Simulation summary

Crystal	Space group	System	Theory	Remark	Result
TiCu3	No. 59	-	r2SCAN	-	unit-cell parameter a 4.270 Å; lattice parameter b 5.387 Å; unit-cell parameter c 4.382 Å; ρ 7.858 g/cm3; average nearest-neighbor distance 2.517 Å; minimum distance between any two atoms 2.504 Å
SrCuCrAs2	I-4m2	-	r2SCAN	-	unit-cell parameter a 4.059 Å; unit-cell parameter c 12.46 Å; ρ 5.710 g/cm3; average nearest-neighbor distance 2.641 Å; minimum distance between any two atoms 2.466 Å
Mg2Zn4S5Te	No. 143	Ca_Mg defect (4-fold site), 1 in 6	r2SCAN	-	unit-cell parameter a 6.921 Å; unit-cell parameter c 6.471 Å; mean dopant–neighbour distance over the 4 closest atoms 2.665 Å; per-atom volume change ΔV/V0 1.866 %
Ru6IrAg	No. 123	Pt_Ag defect, 1 in 4	r2SCAN	-	unit-cell parameter a 3.813 Å; unit-cell parameter c 7.671 Å; mean dopant–neighbour distance over the 12 closest atoms 2.704 Å; per-atom volume change ΔV/V0 -0.336 %
3R-gallium selenide	-	In_Ga defect (site 2 of 2), 1 in 14	r2SCAN+D3(BJ)	-	unit-cell parameter a 3.774 Å; mean dopant–neighbour distance over the 4 closest atoms 2.613 Å; per-atom volume change ΔV/V0 1.432 %
ordered Hf3In0.75Ga0.25	No. 123	-	r2SCAN	-	unit-cell parameter a 4.385 Å; unit-cell parameter c 17.52 Å
iridium oxide	No. 205	H_O defect, 12.5% H	r2SCAN	-	unit-cell parameter a 4.852 Å; mean dopant–neighbour distance over the 3 closest atoms 1.928 Å; per-atom volume change ΔV/V0 -1.784 %
Hf3Ge2	No. 127	Na_Hf defect (4-fold site), 1 in 18	r2SCAN	-	unit-cell parameter a 7.115 Å; unit-cell parameter c 3.721 Å; mean dopant–neighbour distance over the 4 closest atoms 2.807 Å; per-atom volume change ΔV/V0 0.457 %
Ir5In2Sn5	I4mm	Ge substituting for In, 1 in 6	r2SCAN	-	unit-cell parameter a 8.565 Å; unit-cell parameter c 6.465 Å; mean dopant–neighbour distance over the 10 closest atoms 2.945 Å; per-atom volume change ΔV/V0 -0.753 %
B2 TiRu	Pm-3m	Pb substituting for Ru, 25% Pb	r2SCAN	-	unit-cell parameter a 3.161 Å; mean dopant–neighbour distance over the 8 closest atoms 2.738 Å; per-atom volume change ΔV/V0 9.602 %
LaPdAs	P63/mmc	-	r2SCAN	-	unit-cell parameter a 4.406 Å; unit-cell parameter c 8.005 Å; ρ 7.902 g/cm3; average nearest-neighbor distance 2.775 Å; minimum distance between any two atoms 2.544 Å
NbAgGa2	No. 123	Zn_Ga defect, 1 in 16	r2SCAN	-	unit-cell parameter a 4.131 Å; unit-cell parameter c 3.784 Å; mean dopant–neighbour distance over the 12 closest atoms 2.829 Å; per-atom volume change ΔV/V0 -0.177 %
MgZn2WO6	No. 146	-	r2SCAN	-	unit-cell parameter a 5.165 Å; unit-cell parameter c 13.82 Å
LaCo4Al	No. 187	Zn_Al defect, 1 in 6	r2SCAN	-	unit-cell parameter a 5.206 Å; unit-cell parameter c 3.866 Å; mean dopant–neighbour distance over the 6 closest atoms 2.485 Å; per-atom volume change ΔV/V0 -0.206 %
Au3Ag2In3	No. 193	Zn_Ag defect, 1 in 8	r2SCAN	-	unit-cell parameter a 8.083 Å; unit-cell parameter c 5.766 Å; mean dopant–neighbour distance over the 14 closest atoms 3.052 Å; per-atom volume change ΔV/V0 -0.751 %
HfZr2TiS8	P3m1	V substituting for Ti, 1 in 4	r2SCAN+D3(BJ)	-	unit-cell parameter a 3.600 Å; unit-cell parameter c 23.19 Å; mean dopant–neighbour distance over the 6 closest atoms 2.442 Å; per-atom volume change ΔV/V0 -0.318 %
Hf2PdAu3	P4mm	Zr substituting for Hf (next to 9 Au and 1 Pd), 1 in 8	r2SCAN	-	unit-cell parameter a 3.526 Å; unit-cell parameter c 8.675 Å; mean dopant–neighbour distance over the 10 closest atoms 2.900 Å; per-atom volume change ΔV/V0 0.280 %
C40 NbSi2	P6422	Cr substituting for Nb, 11.1% Cr	r2SCAN	-	unit-cell parameter a 4.766 Å; unit-cell parameter c 6.549 Å; mean dopant–neighbour distance over the 10 closest atoms 2.631 Å; per-atom volume change ΔV/V0 -2.045 %
triclinic copper tungstate	No. 2	Sc_W defect, 1 in 4	HSE06	not the ground state	unit-cell parameter a 4.696 Å; lattice parameter b 4.936 Å; unit-cell parameter c 5.820 Å; mean dopant–neighbour distance over the 6 closest atoms 2.138 Å; per-atom volume change ΔV/V0 -2.771 %
Ga2S2Se	No. 109	Hg_Ga defect, 1 in 12	r2SCAN	-	unit-cell parameter a 6.931 Å; unit-cell parameter c 10.59 Å; mean dopant–neighbour distance over the 4 closest atoms 2.590 Å; per-atom volume change ΔV/V0 1.835 %
chalcopyrite copper gallium sulfide	-	Al_Cu defect, 1 in 10	r2SCAN	-	unit-cell parameter a 5.353 Å; unit-cell parameter c 10.67 Å; mean dopant–neighbour distance over the 4 closest atoms 2.283 Å; per-atom volume change ΔV/V0 2.828 %
CuTe2Se2	No. 2	-	PBEsol	-	unit-cell parameter a 5.189 Å; lattice parameter b 6.221 Å; unit-cell parameter c 8.597 Å
WMoS3Se	-	sheet	HSE06	-	unit-cell parameter a 3.189 Å; lattice parameter b 5.515 Å; vertical height h between the lowest and highest atoms 3.253 Å
hexagonal molybdenum ditelluride	-	La_Mo defect, 1 in 8	r2SCAN+rVV10	-	unit-cell parameter a 3.636 Å; unit-cell parameter c 14.18 Å; mean dopant–neighbour distance over the 6 closest atoms 3.013 Å; per-atom volume change ΔV/V0 5.318 %